When In3GaSe3S [R3m] (+3.6% shear strain between [11-20] and [0001]) is calculated with PBE0, the computed energy band gap is 1.82 eV.